Computed values

Calculations on rock-salt TaC (uniaxial strain ε = +3% along [111]) with DFT-LDA yield a lowest optical phonon frequency at Γ (imaginary shown as negative) of 550.1 cm-1.